Computed values

With SevenNet-l3i5 (machine-learned potential), we obtain for Pb3 Te7 Zn4 (Cm) a formation energy of -0.4 eV per atom. Calculations on Cd1 Cu1 Hf1 (P-62m) (on the lattice of HfCuZn) with v2-sregTM yield a density of states within about 0.2 eV of the Fermi level of 0.631 states/eV per atom. Calculations on Ga1 Hf2 O6 Rb1 (P4/mmm) with MACE-MPA-0 (machine-learned potential) yield a volume of 15 Å³ per atom. With PBEsol, we obtain for Cd1 Cu2 I4 (I-42m) a hole mass (harmonic mean over directions) of 0.540 m_e, a shear modulus (Hill average) of 9.92 GPa, a Young's modulus (Hill average) of 25.74 GPa, an elastic constant C11 of 31.26 GPa and an elastic constant C12 of 20.24 GPa. Calculations on C2 Hg1 N2 Te2 (C2/m) with HSE06+D3 yield a calculated band gap of 2.1 eV. With HSEsol, we obtain for Re3 Si1 (Fm-3m) a bulk modulus of 366 GPa. Calculations on Ca1 Pd1 Si3 (Cmmm) (on the lattice of CaNiSi3) with optB86b-vdW yield a density of states within about 0.2 eV of the Fermi level of 0.330 states/eV per atom. With PBEsol, we obtain for Bi1 N1 Sc3 (Pm-3m) (on the lattice of Sc3InN) a density of states within about 0.2 eV of the Fermi level of 0.783 states/eV per atom, a shear modulus (Hill average) of 58.89 GPa, a Young's modulus (Hill average) of 151.7 GPa, an elastic constant C11 of 199.7 GPa, an elastic constant C12 of 79.36 GPa and an elastic constant C44 of 58.06 GPa. With r²SCAN, we obtain for Hf1 Pd9 Sn2 (P4/mmm) an elastic constant C33 of 243.6 GPa, an elastic constant C44 of 83.85 GPa, a Poisson's ratio (Hill average) of 0.320, a longitudinal speed of sound in a polycrystal of 4.744 km/s, a transverse speed of sound in a polycrystal of 2.441 km/s and an elastic Debye temperature of 323.3 K. With SevenNet-0 (machine-learned potential), we obtain for Al2 In1 O6 Sc1 (Cm) a lowest optical phonon at the zone centre (negative if imaginary) of 36.72 cm⁻¹. With LDA, we obtain for Ag1 Hf1 (P4/nmm) a density of states within about 0.2 eV of the Fermi level of 0.537 states/eV per atom and a mean Fermi velocity of 4.966 10⁵ m/s. Calculations on Lu1 Pd2 Sb1 (Fm-3m) with HSE06 yield a volume of 19 Å³ per atom.